crystal, space group, case, functional, remark, result
HfP2Sc (10-10), R-3m, film thickness 10.6 Å, SevenNet-l3i5 (machine-learned potential), -, surface energy per unit area 1.7 J m⁻²
YSc6Se7S, P1, close pair, DFT (r2SCAN), -, electronic density of states near the Fermi level (within about 0.4 eV) 0.436 states/eV per atom; binding energy Eb of the defect pair (negative for attraction) 0.264 eV
ClF6K (11-20), R-3, film thickness 11.2 Å, DFT (r2SCAN), -, surface energy per unit area 0.1 J m⁻²
Br2GeLa2, P-3m1, "neutral bromine antisite on the lanthanum site (BrLa), 35-atom simulation cell", DFT (LDA), -, computed HOMO-LUMO energy gap ΔEHL 0.173 eV
AgIn8 (100), I4/mmm, film thickness 14.7 Å, DFT (PBEsol), doubtful, electronic density of states near the Fermi level (within about 0.2 eV) 0.429 states/eV per atom
Cd4HgSeTe4 (010), Cm, film thickness 4.5 Å, HISS, -, computed Eg^dir 2.798 eV
PPd2Sn (100), Pnma, film thickness 13.8 Å, DFT (PBEsol), -, computed bandgap 0.0 eV
Al3AsGaP3, Pm, "neutral aluminum antisite on the phosphorus site (AlP) (next to 3 Al and 1 Ga), 32 atoms per supercell, pure elements as reference", WC, doubtful: it includes the strain energy of another functional's geometry, E_form 3.8 eV